Relaxed structures from a DFT study of interstitial B at the Σ5 (310)[001] symmetric tilt grain boundary in CsCl-type NiAl; one B atom per 0.52 nm² of boundary, pulled along its normal at 0 K with the lateral lattice held, 112-site bicrystal 5.7 Å across at its narrowest with boundaries 13 Å apart

They can include metastable forms, forms that only their symmetry keeps from distorting, and reference structures, such as a clean host or a free molecule. Many lattices were held, and may come from another functional. Learned potentials proposed many of the starting structures, and made any amorphous part.

A periodic cell (56 Al, 2 B and 56 Ni atoms), relaxed in PBEsol with the lattice held, which leaves a compressive stress of 1.9 GPa along z:
114
Lattice="5.7258 0 0 2.8629 9.0533 0 0 0 26.1361" pbc="T T T"
Ni 2.787 0.845 -0.001
Ni 5.791 0.846 -0.002
Al 4.292 5.413 -0.001
Al 7.154 5.477 -0.001
B 4.29 8.199 -0.001
Ni 2.893 7.265 1.2
Ni 5.69 7.265 1.199
Al 1.427 2.706 1.273
Al 4.291 2.689 1.267
Al 4.291 0.028 1.931
Al 1.429 0.063 2.044
Ni 2.865 4.591 1.974
Ni 5.718 4.591 1.975
Al 4.292 6.337 2.938
Al 7.155 6.337 2.924
Ni 2.869 1.812 3.003
Ni 5.713 1.811 3.003
Al 1.429 3.65 3.84
Al 4.292 3.652 3.843
Ni 2.848 8.159 3.782
Ni 5.736 8.16 3.782
Ni 2.859 5.446 4.736
Ni 5.726 5.446 4.736
Al 1.429 0.901 4.755
Al 4.292 0.899 4.751
Al 4.293 7.26 5.609
Al 7.156 7.257 5.614
Ni 2.86 2.715 5.657
Ni 5.726 2.715 5.658
Ni 2.861 0.002 6.533
Ni 5.725 0.001 6.533
Al 4.293 4.528 6.531
Al 7.157 4.528 6.534
Ni 2.864 6.341 7.409
Ni 5.724 6.341 7.408
Al 1.431 1.796 7.457
Al 4.294 1.799 7.451
Ni 2.865 3.609 8.329
Ni 5.723 3.61 8.329
Al 4.295 8.155 8.31
Al 7.157 8.157 8.314
Al 4.295 5.406 9.225
Al 7.158 5.404 9.222
Ni 2.876 0.897 9.284
Ni 5.714 0.896 9.283
Al 1.432 2.719 10.127
Al 4.295 2.719 10.142
Ni 2.855 7.244 10.062
Ni 5.736 7.245 10.063
Al 4.296 8.993 11.022
Ni 2.859 4.465 11.092
Ni 5.732 4.465 11.09
Al 7.159 9.028 11.135
Al 4.296 6.35 11.793
Al 7.159 6.367 11.799
Ni 2.83 1.791 11.866
Ni 5.761 1.792 11.866
B 1.434 0.856 13.067
Al 1.432 3.643 13.067
Al 4.296 3.579 13.067
Ni 2.937 8.21 13.067
Ni 5.659 8.209 13.067
Ni 2.831 1.79 14.267
Ni 5.76 1.79 14.267
Al 4.297 6.349 14.341
Al 7.159 6.367 14.335
Ni 2.859 4.464 15.042
Ni 5.732 4.464 15.043
Al 7.159 9.027 14.999
Al 4.296 8.993 15.112
Al 1.433 2.718 16.006
Al 4.295 2.718 15.992
Ni 2.855 7.243 16.071
Ni 5.736 7.244 16.071
Ni 2.876 0.896 16.85
Ni 5.714 0.895 16.85
Al 4.295 5.405 16.909
Al 7.158 5.404 16.911
Ni 2.865 3.609 17.804
Ni 5.723 3.609 17.804
Al 4.295 8.155 17.824
Al 7.158 8.156 17.819
Al 1.431 1.795 18.677
Al 4.294 1.798 18.682
Ni 2.864 6.341 18.725
Ni 5.724 6.34 18.726
Ni 2.862 0.001 19.601
Ni 5.725 0.001 19.601
Al 1.431 4.527 19.599
Al 4.293 4.528 19.602
Ni 2.86 2.715 20.476
Ni 5.726 2.715 20.476
Al 4.293 7.26 20.525
Al 7.156 7.257 20.52
Al 1.429 0.901 21.378
Al 4.292 0.9 21.382
Ni 2.859 5.446 21.397
Ni 5.727 5.446 21.397
Al 1.429 3.65 22.293
Al 4.292 3.651 22.29
Ni 2.848 8.159 22.352
Ni 5.736 8.16 22.351
Ni 2.869 1.812 23.13
Ni 5.714 1.811 23.131
Al 4.292 6.337 23.195
Al 7.155 6.337 23.209
Al 1.428 0.063 24.09
Al 4.291 0.029 24.202
Ni 2.865 4.591 24.16
Ni 5.718 4.591 24.158
Al 1.427 2.706 24.861
Al 4.291 2.689 24.867
Ni 2.893 7.266 24.934
Ni 5.69 7.265 24.934

A periodic cell (56 Al, 2 B and 56 Ni atoms), relaxed in PBEsol with the lattice held, which leaves a tensile stress of 4.8 GPa along z:
114
Lattice="5.7258 0 0 2.8629 9.0533 0 0 0 26.9201" pbc="T T T"
Ni 2.788 0.745 -0.001
Al 4.288 5.339 -0.002
Al 7.15 5.407 -0.002
B 4.286 8.136 -0.002
Ni 2.895 7.193 1.223
Ni 5.683 7.193 1.223
Al 1.424 2.628 1.305
Al 4.287 2.612 1.299
Ni 2.861 4.531 2.019
Ni 5.716 4.531 2.021
Al 7.151 9.015 2.01
Al 4.288 9.046 2.103
Al 4.289 6.29 3.026
Al 7.151 6.29 3.012
Ni 2.865 1.761 3.094
Ni 5.712 1.76 3.094
Al 1.426 3.612 3.943
Al 4.289 3.614 3.946
Ni 2.847 8.114 3.901
Ni 5.73 8.115 3.902
Al 1.426 0.872 4.895
Al 4.289 0.871 4.896
Ni 2.856 5.415 4.87
Ni 5.723 5.414 4.869
Ni 2.857 2.704 5.803
Ni 5.722 2.704 5.804
Al 4.29 7.237 5.784
Al 7.152 7.236 5.789
Ni 2.856 0.003 6.728
Ni 5.724 0.003 6.727
Al 4.29 4.53 6.727
Al 7.154 4.53 6.729
Al 1.428 1.822 7.672
Al 4.291 1.823 7.667
Ni 2.86 6.356 7.653
Ni 5.721 6.356 7.652
Ni 2.862 3.644 8.586
Ni 5.72 3.645 8.586
Al 4.291 8.187 8.561
Al 7.155 8.188 8.56
Al 4.292 5.447 9.513
Al 7.155 5.446 9.511
Ni 2.871 0.945 9.555
Ni 5.713 0.945 9.555
Al 1.429 2.769 10.43
Al 4.292 2.769 10.444
Ni 2.853 7.299 10.362
Ni 5.732 7.299 10.361
Al 1.43 0.014 11.353
Al 4.293 0.044 11.446
Ni 2.857 4.528 11.437
Ni 5.728 4.528 11.436
Ni 2.824 1.866 12.234
Ni 5.761 1.867 12.234
Al 4.293 6.432 12.15
Al 7.156 6.447 12.157
B 1.431 0.923 13.458
Al 1.43 3.721 13.458
Al 4.293 3.653 13.458
Ni 2.93 8.313 13.457
Ni 5.661 8.315 13.459
Ni 2.824 1.865 14.683
Ni 5.761 1.867 14.683
Al 4.294 6.431 14.766
Al 7.157 6.447 14.759
Al 4.293 0.044 15.47
Ni 2.857 4.527 15.478
Ni 5.729 4.528 15.481
Al 1.43 0.014 15.564
Al 1.43 2.769 16.486
Al 4.293 2.77 16.472
Ni 2.853 7.299 16.555
Ni 5.733 7.299 16.554
Ni 2.872 0.945 17.362
Ni 5.714 0.945 17.362
Al 4.292 5.447 17.403
Al 7.155 5.445 17.406
Ni 2.863 3.645 18.33
Ni 5.72 3.645 18.33
Al 4.292 8.187 18.355
Al 7.155 8.188 18.356
Al 1.428 1.822 19.244
Al 4.291 1.824 19.25
Ni 2.861 6.355 19.263
Ni 5.722 6.356 19.264
Ni 2.856 0.004 20.188
Ni 5.725 0.003 20.187
Al 4.29 4.53 20.189
Al 7.154 4.53 20.187
Ni 2.857 2.704 21.113
Ni 5.722 2.704 21.113
Al 4.29 7.238 21.132
Al 7.153 7.237 21.126
Al 1.426 0.873 22.021
Al 4.29 0.871 22.02
Ni 2.856 5.416 22.047
Ni 5.723 5.415 22.047
Al 1.426 3.613 22.973
Al 4.289 3.614 22.971
Ni 2.847 8.114 23.015
Ni 5.73 8.115 23.014
Ni 2.865 1.761 23.821
Ni 5.712 1.76 23.822
Al 4.289 6.291 23.89
Al 7.152 6.29 23.904
Al 4.289 9.046 24.813
Ni 2.861 4.532 24.898
Ni 5.716 4.533 24.896
Al 7.151 9.016 24.906
Al 1.425 2.628 25.61
Al 4.287 2.613 25.617
Ni 2.894 7.194 25.693
Ni 5.683 7.193 25.694
Ni 5.783 0.745 26.917

A periodic cell (56 Al, 2 B and 56 Ni atoms), relaxed in PBEsol with the lattice held, which leaves a tensile stress of 10.2 GPa along z:
114
Lattice="5.7258 0 0 2.8629 9.0533 0 0 0 27.7042" pbc="T T T"
Ni 2.899 7.114 1.242
Ni 5.677 7.113 1.243
Al 1.424 2.546 1.34
Al 4.286 2.531 1.332
Ni 2.859 4.47 2.06
Ni 5.716 4.468 2.065
Al 7.15 8.94 2.088
Al 4.288 8.968 2.165
Al 4.287 6.241 3.111
Al 7.151 6.241 3.098
Ni 2.864 1.703 3.187
Ni 5.711 1.703 3.186
Al 1.426 3.57 4.042
Al 4.288 3.571 4.044
Ni 2.849 8.067 4.031
Ni 5.726 8.066 4.032
Al 1.426 0.842 5.036
Al 4.289 0.84 5.039
Ni 2.854 5.381 5.001
Ni 5.723 5.38 4.999
Ni 2.857 2.693 5.947
Ni 5.721 2.693 5.948
Al 4.289 7.213 5.961
Al 7.152 7.213 5.967
Ni 2.855 0.002 6.922
Ni 5.724 0.002 6.922
Al 4.289 4.528 6.921
Al 7.153 4.529 6.923
Al 1.427 1.843 7.883
Al 4.29 1.844 7.878
Ni 2.86 6.364 7.897
Ni 5.72 6.363 7.897
Ni 2.861 3.676 8.845
Ni 5.719 3.676 8.845
Al 4.291 8.215 8.808
Al 7.153 8.216 8.805
Ni 2.867 0.99 9.814
Ni 5.715 0.99 9.813
Al 4.291 5.486 9.803
Al 7.154 5.485 9.801
Al 1.428 2.815 10.734
Al 4.291 2.815 10.746
Ni 2.853 7.353 10.658
Ni 5.731 7.353 10.659
Al 1.428 0.088 11.68
Al 4.292 0.116 11.756
Ni 2.857 4.587 11.783
Ni 5.726 4.588 11.781
Al 4.292 6.51 12.505
Al 7.156 6.525 12.513
Ni 2.817 1.942 12.602
Ni 5.766 1.943 12.602
B 1.431 0.991 13.848
Al 4.292 3.723 13.848
Al 1.43 3.797 13.849
Ni 2.93 8.41 13.848
Ni 5.66 8.411 13.848
Ni 2.817 1.941 15.094
Ni 5.766 1.943 15.095
Al 4.293 6.51 15.192
Al 7.155 6.524 15.184
Al 4.292 0.116 15.94
Ni 2.857 4.587 15.914
Ni 5.725 4.587 15.915
Al 1.429 0.087 16.016
Al 1.428 2.814 16.963
Al 4.291 2.814 16.95
Ni 2.853 7.352 17.039
Ni 5.731 7.353 17.039
Ni 2.867 0.989 17.883
Ni 5.716 0.989 17.884
Al 4.291 5.485 17.895
Al 7.154 5.484 17.896
Ni 2.861 3.675 18.852
Ni 5.72 3.675 18.852
Al 4.291 8.214 18.888
Al 7.153 8.216 18.892
Al 1.428 1.843 19.814
Al 4.29 1.844 19.819
Ni 2.859 6.363 19.799
Ni 5.721 6.363 19.8
Ni 2.855 0.001 20.775
Ni 5.725 0.001 20.774
Al 4.289 4.528 20.775
Al 7.153 4.528 20.774
Ni 2.857 2.692 21.75
Ni 5.721 2.692 21.749
Al 4.289 7.212 21.735
Al 7.152 7.212 21.73
Al 1.426 0.841 22.661
Al 4.289 0.839 22.657
Ni 2.855 5.38 22.697
Ni 5.723 5.379 22.697
Al 1.426 3.57 23.654
Al 4.289 3.57 23.653
Ni 2.849 8.065 23.667
Ni 5.727 8.066 23.665
Ni 2.864 1.703 24.511
Ni 5.712 1.702 24.51
Al 4.288 6.24 24.586
Al 7.151 6.24 24.599
Al 4.288 8.968 25.532
Ni 2.859 4.468 25.634
Ni 5.717 4.468 25.634
Al 7.15 8.94 25.609
Al 1.424 2.545 26.358
Al 4.287 2.531 26.365
Ni 2.9 7.114 26.454
Ni 5.677 7.112 26.454
Ni 2.787 0.644 27.7
Ni 5.783 0.645 27.701
Al 4.287 5.259 27.7
Al 7.15 5.332 27.7
B 4.286 8.064 27.701

A periodic cell (56 Al, 2 B and 56 Ni atoms), relaxed in PBEsol with the lattice held, which leaves a tensile stress of 14.8 GPa along z:
114
Lattice="5.7258 0 0 2.8629 9.0533 0 0 0 28.4883" pbc="T T T"
Ni 2.904 7.043 1.264
Ni 5.672 7.042 1.263
Al 1.424 2.469 1.375
Al 4.288 2.456 1.367
Ni 2.858 4.408 2.104
Ni 5.718 4.409 2.102
Al 4.288 8.896 2.227
Al 7.15 8.869 2.167
Al 4.288 6.191 3.193
Al 7.151 6.192 3.183
Ni 2.863 1.644 3.279
Ni 5.713 1.644 3.281
Al 1.425 3.527 4.141
Al 4.288 3.528 4.143
Ni 2.852 8.017 4.162
Ni 5.723 8.018 4.164
Ni 2.854 5.349 5.13
Ni 5.722 5.349 5.131
Al 1.426 0.811 5.178
Al 4.288 0.809 5.182
Ni 2.856 2.682 6.094
Ni 5.72 2.681 6.093
Al 4.288 7.188 6.14
Al 7.151 7.189 6.145
Al 4.289 4.523 7.115
Al 7.152 4.523 7.117
Ni 2.862 9.049 7.116
Ni 5.717 9.049 7.115
Al 1.426 1.858 8.093
Al 4.289 1.857 8.087
Ni 2.859 6.364 8.14
Ni 5.721 6.364 8.139
Al 7.152 8.236 9.049
Ni 2.861 3.696 9.102
Ni 5.719 3.697 9.102
Al 4.289 8.235 9.054
Ni 2.863 1.029 10.07
Ni 5.718 1.029 10.069
Al 4.29 5.519 10.092
Al 7.152 5.517 10.09
Al 1.427 2.855 11.04
Ni 2.852 7.401 10.953
Ni 5.728 7.403 10.953
Al 4.29 2.854 11.05
Al 1.427 0.15 12.005
Al 4.291 0.177 12.065
Ni 2.857 4.638 12.129
Ni 5.723 4.638 12.128
Al 4.29 6.578 12.858
Al 7.153 6.59 12.865
Ni 2.812 2.004 12.97
Ni 5.769 2.004 12.969
B 1.43 1.055 14.238
Al 4.291 3.782 14.238
Al 1.428 3.855 14.239
Ni 2.934 8.487 14.239
Ni 5.653 8.487 14.237
Ni 2.812 2.003 15.507
Ni 5.769 2.004 15.507
Al 4.291 6.577 15.62
Al 7.154 6.59 15.612
Ni 2.857 4.637 16.345
Al 4.291 0.177 16.412
Ni 5.723 4.638 16.351
Al 1.427 0.151 16.471
Al 1.427 2.856 17.437
Al 4.29 2.854 17.426
Ni 2.852 7.403 17.524
Ni 5.728 7.402 17.524
Ni 2.863 1.029 18.406
Ni 5.719 1.03 18.409
Al 4.289 5.519 18.385
Al 7.153 5.518 18.388
Ni 2.861 3.696 19.376
Ni 5.718 3.698 19.373
Al 4.29 8.235 19.423
Al 7.152 8.237 19.427
Ni 2.858 6.365 20.338
Ni 5.72 6.364 20.337
Al 1.426 1.858 20.384
Al 4.289 1.857 20.389
Al 4.289 4.523 21.362
Al 7.152 4.524 21.359
Ni 2.861 9.05 21.36
Ni 5.716 9.05 21.362
Al 4.289 7.189 22.337
Al 7.151 7.189 22.331
Ni 2.856 2.683 22.383
Ni 5.721 2.683 22.383
Al 1.425 0.812 23.298
Al 4.289 0.81 23.294
Ni 5.723 5.349 23.349
Ni 2.855 5.351 23.344
Al 1.426 3.528 24.336
Al 4.288 3.529 24.334
Ni 2.852 8.018 24.314
Ni 5.723 8.018 24.313
Ni 2.863 1.644 25.196
Ni 5.713 1.645 25.198
Al 4.288 6.192 25.284
Al 7.152 6.193 25.294
Al 4.288 8.896 26.249
Al 7.15 8.869 26.31
Ni 2.859 4.411 26.38
Ni 5.718 4.408 26.368
Al 1.425 2.47 27.101
Al 4.287 2.456 27.109
Ni 2.903 7.044 27.214
Ni 5.673 7.042 27.214
Ni 2.782 0.559 28.484
Ni 5.79 0.56 28.479
Al 4.287 5.192 28.483
Al 7.15 5.264 28.483
B 4.287 7.992 28.482

A periodic cell (56 Al, 2 B and 56 Ni atoms), relaxed in PBEsol with the lattice held, which leaves a tensile stress of 18.4 GPa along z:
114
Lattice="5.7258 0 0 2.8629 9.0533 0 0 0 29.2724" pbc="T T T"
Ni 2.91 6.991 1.286
Ni 5.669 6.991 1.285
Al 1.426 2.41 1.414
Al 4.289 2.397 1.408
Ni 2.86 4.362 2.144
Ni 5.719 4.363 2.14
Al 7.152 8.812 2.25
Al 4.29 8.84 2.291
Al 4.29 6.152 3.272
Al 7.152 6.153 3.264
Ni 2.863 1.594 3.375
Ni 5.716 1.594 3.376
Al 1.426 3.494 4.242
Al 4.29 3.495 4.244
Ni 2.856 7.978 4.295
Ni 5.721 7.979 4.301
Al 1.427 0.791 5.325
Al 4.291 0.79 5.326
Ni 2.855 5.33 5.259
Ni 5.724 5.33 5.262
Ni 2.858 2.681 6.245
Ni 5.721 2.682 6.245
Al 4.289 7.174 6.319
Al 7.153 7.175 6.322
Al 4.29 4.524 7.308
Al 7.154 4.524 7.31
Ni 5.719 9.05 7.307
Ni 8.587 9.051 7.313
Al 1.429 1.874 8.3
Al 4.29 1.873 8.296
Ni 2.859 6.366 8.373
Ni 5.722 6.366 8.374
Al 4.291 8.256 9.294
Al 7.153 8.258 9.292
Ni 2.862 3.719 9.36
Ni 5.72 3.718 9.355
Ni 2.861 1.071 10.324
Ni 5.722 1.069 10.315
Al 4.291 5.554 10.377
Al 7.153 5.553 10.375
Ni 2.855 7.454 11.244
Ni 5.728 7.454 11.242
Al 1.427 2.896 11.348
Al 4.292 2.895 11.354
Al 1.428 0.209 12.327
Al 4.292 0.237 12.37
Ni 2.858 4.686 12.473
Ni 5.724 4.684 12.482
Al 4.292 6.638 13.204
Al 7.154 6.651 13.211
Ni 2.808 2.057 13.332
Ni 5.775 2.058 13.336
B 1.43 1.116 14.628
Al 4.292 3.831 14.627
Al 1.43 3.902 14.628
Ni 5.642 8.549 14.634
Ni 2.944 8.55 14.621
Ni 2.808 2.057 15.92
Ni 5.775 2.058 15.923
Al 7.156 6.652 16.044
Al 4.292 6.639 16.051
Ni 2.858 4.684 16.771
Ni 5.725 4.687 16.782
Al 1.429 0.209 16.928
Al 4.292 0.237 16.886
Al 1.429 2.897 17.908
Al 4.291 2.896 17.901
Ni 2.855 7.455 18.013
Ni 5.728 7.454 18.011
Ni 2.862 1.071 18.935
Ni 5.723 1.071 18.935
Al 4.292 5.554 18.878
Al 7.155 5.554 18.88
Ni 2.863 3.718 19.899
Ni 5.721 3.719 19.896
Al 4.292 8.257 19.961
Al 7.154 8.259 19.963
Ni 2.86 6.367 20.881
Ni 5.723 6.367 20.883
Al 1.429 1.874 20.955
Al 4.292 1.874 20.959
Al 4.291 4.525 21.947
Al 7.154 4.525 21.944
Ni 2.863 9.052 21.944
Ni 5.72 9.051 21.948
Al 4.29 7.175 22.936
Al 7.154 7.176 22.932
Ni 2.859 2.683 23.01
Ni 5.722 2.683 23.01
Al 1.427 0.793 23.93
Al 4.291 0.792 23.929
Ni 2.857 5.33 23.993
Ni 5.725 5.33 23.995
Al 1.428 3.495 25.014
Al 4.291 3.496 25.012
Ni 2.857 7.978 24.957
Ni 5.723 7.978 24.953
Ni 2.864 1.594 25.88
Ni 5.717 1.594 25.88
Al 4.291 6.152 25.984
Al 7.154 6.153 25.991
Al 4.291 8.839 26.964
Al 7.153 8.812 27.006
Ni 2.862 4.365 27.119
Ni 5.719 4.363 27.111
Al 1.427 2.411 27.84
Al 4.29 2.398 27.847
Ni 2.911 6.992 27.971
Ni 5.67 6.991 27.971
Ni 2.774 0.498 29.264
Ni 5.802 0.5 29.262
Al 4.289 5.147 29.265
Al 7.152 5.217 29.265
B 4.288 7.932 29.264

A periodic cell (56 Al, 2 B and 56 Ni atoms), relaxed in PBEsol with the lattice held, which leaves a tensile stress of 21.0 GPa along z:
114
Lattice="5.7258 0 0 2.8629 9.0533 0 0 0 30.0565" pbc="T T T"
Ni 5.816 0.448 0.002
Ni 2.916 6.944 1.306
Ni 5.664 6.943 1.31
Al 1.428 2.348 1.459
Al 4.29 2.337 1.455
Ni 2.861 4.32 2.164
Ni 5.721 4.317 2.175
Al 7.153 8.752 2.342
Al 4.29 8.78 2.363
Al 4.289 6.109 3.35
Al 7.154 6.108 3.35
Ni 2.861 1.538 3.476
Ni 5.719 1.539 3.474
Al 1.427 3.459 4.348
Al 4.29 3.458 4.348
Ni 5.72 7.933 4.448
Ni 2.859 7.934 4.451
Ni 2.857 5.309 5.4
Ni 5.723 5.309 5.4
Al 1.427 0.772 5.475
Al 4.29 0.77 5.473
Ni 2.859 2.681 6.404
Ni 5.72 2.682 6.405
Al 4.291 7.16 6.504
Al 7.153 7.161 6.505
Al 4.29 4.522 7.505
Al 7.153 4.521 7.505
Ni 5.72 9.05 7.504
Ni 8.586 9.049 7.506
Al 1.428 1.883 8.506
Al 4.29 1.883 8.505
Ni 2.858 6.362 8.601
Ni 5.724 6.363 8.605
Al 4.29 8.272 9.533
Al 7.153 8.273 9.535
Ni 2.86 3.735 9.613
Ni 5.721 3.735 9.608
Ni 2.859 1.111 10.566
Ni 5.723 1.109 10.556
Al 4.291 5.586 10.661
Al 7.153 5.586 10.661
Ni 2.856 7.506 11.537
Ni 5.725 7.507 11.532
Al 1.426 2.935 11.659
Al 4.292 2.937 11.659
Al 1.428 0.265 12.646
Al 4.291 0.293 12.669
Ni 2.857 4.729 12.83
Ni 5.723 4.725 12.845
Al 4.292 6.697 13.55
Al 7.153 6.709 13.554
Ni 2.802 2.103 13.699
Ni 5.779 2.103 13.703
B 1.428 1.172 15.018
Al 1.428 3.939 15.018
Al 4.291 3.869 15.017
Ni 2.954 8.602 15.002
Ni 5.627 8.6 15.032
Ni 2.801 2.101 16.334
Ni 5.779 2.104 16.338
Al 4.29 6.697 16.488
Al 7.155 6.709 16.484
Ni 2.858 4.723 17.184
Ni 5.723 4.729 17.209
Al 1.427 0.266 17.392
Al 4.29 0.294 17.369
Al 1.429 2.937 18.379
Al 4.289 2.938 18.379
Ni 2.856 7.508 18.507
Ni 5.725 7.507 18.5
Al 4.29 5.587 19.376
Al 7.154 5.587 19.376
Ni 2.859 1.112 19.479
Ni 5.724 1.113 19.476
Ni 2.861 3.735 20.433
Ni 5.721 3.738 20.421
Al 4.291 8.274 20.504
Al 7.153 8.275 20.502
Ni 2.858 6.365 21.429
Ni 5.723 6.362 21.439
Al 1.427 1.885 21.532
Al 4.292 1.884 21.533
Al 4.29 4.524 22.534
Al 7.153 4.523 22.533
Ni 5.72 9.05 22.534
Ni 8.586 9.05 22.531
Al 4.289 7.162 23.534
Al 7.155 7.162 23.533
Ni 2.86 2.684 23.628
Ni 5.72 2.682 23.637
Al 1.428 0.773 24.562
Al 4.29 0.772 24.564
Ni 2.858 5.31 24.644
Ni 5.723 5.311 24.635
Ni 2.859 7.933 25.593
Ni 5.72 7.936 25.584
Al 1.427 3.46 25.689
Al 4.29 3.46 25.689
Ni 2.862 1.54 26.566
Ni 5.718 1.538 26.559
Al 4.292 6.11 26.688
Al 7.152 6.109 26.688
Al 4.29 8.781 27.674
Al 7.153 8.752 27.695
Ni 2.861 4.316 27.857
Ni 5.721 4.321 27.875
Al 1.426 2.349 28.578
Al 4.292 2.337 28.582
Ni 2.917 6.943 28.727
Ni 5.665 6.944 28.732
Ni 2.762 0.443 30.038
Al 4.29 5.107 30.046
Al 7.153 5.178 30.046
B 4.289 7.874 30.047

A periodic cell (56 Al, 2 B and 56 Ni atoms), relaxed in PBEsol with the lattice held, which leaves a tensile stress of 22.0 GPa along z:
114
Lattice="5.7258 0 0 2.8629 9.0533 0 0 0 30.8406" pbc="T T T"
Ni 0.237 0.45 0.527
Ni 2.971 6.957 1.307
Ni 5.667 6.881 1.379
Al 1.523 2.342 1.575
Al 4.335 2.364 1.587
Ni 2.892 4.392 1.969
Al 7.222 8.713 2.516
Ni 5.788 4.212 2.605
Al 4.359 8.725 2.573
Al 4.305 6.06 3.47
Al 7.235 6.068 3.474
Ni 5.775 1.523 3.55
Ni 2.917 1.473 3.702
Al 1.481 3.414 4.581
Al 4.344 3.413 4.58
Ni 5.775 7.873 4.632
Ni 2.907 7.906 4.71
Ni 5.772 5.287 5.487
Al 1.463 0.747 5.677
Al 4.354 0.747 5.674
Ni 2.907 5.304 5.686
Ni 2.907 2.633 6.578
Al 4.356 7.143 6.733
Al 7.181 7.143 6.735
Ni 5.767 2.679 6.767
Al 1.472 4.513 7.743
Al 4.334 4.514 7.743
Ni 2.905 9.034 7.729
Ni 5.766 9.041 7.752
Al 1.484 1.878 8.768
Al 4.318 1.878 8.767
Ni 2.901 6.342 8.762
Ni 5.764 6.388 8.917
Ni 5.761 3.725 9.799
Al 4.316 8.275 9.808
Al 7.207 8.278 9.811
Ni 2.897 3.748 9.971
Ni 5.76 1.116 10.811
Ni 2.896 1.143 10.853
Al 4.33 5.607 10.931
Al 7.19 5.608 10.929
Ni 5.761 7.544 11.796
Ni 2.892 7.516 11.91
Al 1.436 2.963 11.984
Al 4.347 2.963 11.98
Al 1.47 0.296 12.946
Al 4.332 0.321 12.966
Ni 2.895 4.799 12.977
Ni 5.743 4.695 13.377
Al 4.344 6.715 13.896
Al 7.166 6.713 13.895
Ni 2.806 2.14 14.044
Ni 5.805 2.103 14.098
Ni 3.012 8.603 15.09
B 1.428 1.188 15.413
Al 4.29 3.849 15.418
Al 1.426 3.933 15.418
Ni 5.57 8.608 15.739
Ni 2.773 2.107 16.728
Ni 5.772 2.138 16.784
Al 4.237 6.721 16.931
Al 7.141 6.721 16.934
Ni 2.835 4.704 17.461
Ni 5.685 4.801 17.843
Al 1.387 0.302 17.886
Al 4.247 0.326 17.866
Al 1.419 2.968 18.841
Al 4.233 2.969 18.846
Ni 5.688 7.524 18.922
Ni 2.82 7.552 19.031
Al 4.25 5.616 19.892
Al 7.117 5.615 19.892
Ni 2.82 1.128 20.024
Ni 5.686 1.152 19.973
Ni 5.683 3.756 20.854
Ni 2.82 3.735 21.02
Al 4.262 8.287 21.02
Al 7.1 8.288 21.017
Ni 2.817 6.395 21.912
Al 1.371 1.892 22.064
Al 4.263 1.892 22.064
Ni 5.679 6.353 22.05
Ni 2.812 0.002 23.097
Ni 5.677 0.005 23.076
Al 4.246 4.528 23.079
Al 7.107 4.526 23.079
Ni 2.813 2.699 24.076
Al 4.226 7.16 24.084
Al 7.122 7.16 24.081
Ni 5.672 2.656 24.251
Al 1.39 0.768 25.149
Ni 5.674 5.316 25.134
Al 4.227 0.767 25.151
Ni 2.808 5.301 25.312
Ni 5.671 7.92 26.098
Ni 2.802 7.89 26.183
Al 1.373 3.438 26.261
Al 4.236 3.437 26.26
Ni 5.663 1.507 27.124
Ni 2.804 1.544 27.268
Al 4.27 6.079 27.335
Al 7.074 6.084 27.334
Al 4.22 8.744 28.227
Ni 2.795 4.245 28.281
Al 7.081 8.727 28.283
Ni 5.682 4.37 28.774
Al 4.242 2.358 29.247
Al 1.332 2.342 29.259
Ni 2.904 6.914 29.406
Ni 5.605 6.959 29.482
Ni 2.626 0.44 30.268
Al 4.276 5.148 30.781
Al 7.152 5.249 30.784
B 4.291 7.869 30.822
